According to r2SCAN+SOC, the trigonal Zr2CuZn6(10-10) surface [P-3m1, trigonal] (9.3 Å film) has a surface formation energy of 1.49 J/m².
According to LDA, monoclinic In5BAs6 [Pm, monoclinic] has an atomic volume of 24.5 Å3/atom.
According to HSE06, selenium at the antimony position (Se_{Sb}) (site 1 of 2) in triclinic ordered InAs0.5Sb0.5 [P1, triclinic] (1 in 8) has a computed E_LUMO − E_HOMO of 0.000 eV.
At the r2SCAN+D3(BJ) level, Zr2SnPt3Se6Te6 [Cm] shows an E_form of -0.63 eV atom⁻¹.
At the PET-MAD-S 1.6 (machine-learned potential) level, neutral argon at an interstitial site (Ar_{i}) in monoclinic ordered K0.5Na0.5InI2 [P2/m, monoclinic] (32-atom cell, from the pure elements) shows a defect formation energy of 0.77 eV.
According to HSE12s, the rhombohedral WTi2VC4(11-20) surface [R3m, rhombohedral] (7.5 Å film) (remark: doubtful: it includes the strain energy of another functional's geometry) has a surface formation energy of 3.38 J/m².
According to r²SCAN, the tetragonal Rb2OsCl4Br2(100) surface [I4/mmm, tetragonal] (10.7 Å film) has an average nearest-neighbor distance of 2.628 Å, a slab thickness between the outermost nuclei of 10.49 Å and a shortest interatomic distance of 2.322 Å.
According to LDA, bromine at the tellurium position (Br_{Te}) (next to 2 Cu and 2 Zr) in monoclinic Cu2ZrTe3 [C2/m, monoclinic] (1 in 12) has an average DOS within approximately ±0.4 eV of the Fermi level of 0.270 states/eV per atom.
According to GGA-PBEsol, the monoclinic La3NTeSe(110) surface [P21/m, monoclinic] (11.4 Å film) has an average DOS within approximately ±0.2 eV of the Fermi level of 0.580 states/eV per atom.
At the HSE06 level, the (100) surface of K2CuNbS4 [Fddd] (5.5 Å film) shows a VBM depth below vacuum of 4.50 eV.
At the PBEsol+DMFT level, tetragonal NbAu2 [I4/mmm, tetragonal] shows a largest persistent d-electron local moment in the paramagnet of 0.140 μ_B, a maximum equal-time d-shell moment of 1.767 μ_B and a quasi-particle mass in units of the bare band mass of 1.102.
According to MACE-MPA-0 (machine-learned potential), In substituting for Cr in C15 NbCr2 [Fd-3m] (1 in 16) has an energy of substitution of 1.13 eV.
At the GGA-PBEsol level, copper at the palladium position (Cu_{Pd}) in orthorhombic BaPdCl4 [Pbcn, orthorhombic] (1 in 4) shows a total spin magnetic moment of the cell of 1 μ_B and a maximum local spin moment of 0.480 μ_B.
According to r²SCAN, tetragonal CrPd4 [I4/m, tetragonal] (remark: not the ground state) has an E_form of -0.11 eV atom⁻¹.
At the GGA-PBEsol level, a neutral vacancy on the calcium sublattice (V_{Ca}) in trigonal ordered Ba0.5Ca0.5ZnGe [P-3m1, trigonal] (24-atom cell, from the pure elements) shows a defect formation energy of 3.19 eV.
At the HSE06 level, the orthorhombic Zr5TiZn6(010) surface [Cmmm, orthorhombic] (6.9 Å film) shows an E_vac − E_F of 4.03 eV.
At the GGA-PBEsol level, hexagonal InVSe2 [P-6m2, hexagonal] shows a frequency of the lowest Γ-point optical mode (negative values denote imaginary frequencies) of 19.02 cm⁻¹.
At the GGA-PBEsol level, Cu substituting for Fe (next to 6 Fe, 2 Ni and 4 Pt) in Fe3Pt2Ni3 [P4mm] (1 in 12) shows a cell parameter a of 3.626 Å, a cell parameter along the c axis of 7.338 Å, an average bond length at the dopant site (12 nearest neighbors) of 2.595 Å and an atomic volume change ΔΩ/Ω_0 of 0.018 %.
At the GGA-PBEsol level, Au substituting for Cu in Ta2CuAl5 [P4/mmm] (1 in 4) shows an average DOS within approximately ±0.4 eV of the Fermi level of 0.553 states/eV per atom.
At the HSE06 level, a neutral vacancy on the silver sublattice (V_{Ag}) (site 1 of 5) in tetragonal Ag12Zn3Ga [P4/mmm, tetragonal] (32-atom cell, from the pure elements) (remark: doubtful: it includes the strain energy of another functional's geometry) shows a defect formation energy of 0.58 eV.
At the optPBE-vdW level, the tetragonal RhCo2(001) surface [P4/nmm, tetragonal] (10.4 Å film) (remark: doubtful: it includes the strain energy of another functional's geometry) shows a surface formation energy of 2.22 J/m².
At the rev-vdW-DF2 level, the orthorhombic Ti5NbAl6(001) surface [Immm, orthorhombic] (11.9 Å film) (remark: doubtful: it includes the strain energy of another functional's geometry) shows a surface formation energy of 1.81 J/m².
According to GGA-PBEsol, the orthorhombic BaSrCdAs2(100) surface [Cmc21, orthorhombic] (6.7 Å film) has a VBM depth below vacuum of 3.68 eV.
According to PET-OMat-S (machine-learned potential), the L21 MnCu2In(110) surface (4.3 Å film) has a surface formation energy of 1.06 J/m².
At the TPSS level, cubic NbMnNiAl [F-43m, cubic] shows an average DOS within approximately ±0.4 eV of the Fermi level of 0.796 states/eV per atom.
At the r2SCAN+rVV10 level, a neutral F vacancy (site 1 of 3) in MgInF5 [C2/c] (28-atom cell) shows a total spin magnetic moment of the cell of 1 μ_B.
According to r²SCAN, the rhombohedral NiCu(10-11) surface [R-3m, rhombohedral] (4.3 Å film) has a surface formation energy of 2.02 J/m².
According to r²SCAN, the (110) surface of Nb2MnPd [P4/mmm] (6.1 Å film) has an average nearest-neighbor distance of 2.579 Å, a slab thickness between the outermost nuclei of 4.084 Å and a shortest interatomic distance of 2.499 Å.
At the vdW-DF3-opt2 level, a neutral native germanium interstitial (Ge_{i}) in orthorhombic SnGe11 [C222, orthorhombic] (24-atom cell, Sn-rich) (remark: doubtful: it includes the strain energy of another functional's geometry) shows a defect formation energy of 3.13 eV.
At the r2SCAN+D3(BJ) level, a two-dimensional crystal of monoclinic AsSeCl [P21/m, monoclinic] (1 layer) shows a VBM depth below vacuum of 6.26 eV.
According to HSE06, NaLi3Ti4Ir4Sn4 [P-43m] has an atomic volume of 15.6 Å3/atom.
At the LDA level, L12 TiAl3 [Pm-3m, cubic] shows an average DOS within approximately ±0.4 eV of the Fermi level of 0.580 states/eV per atom.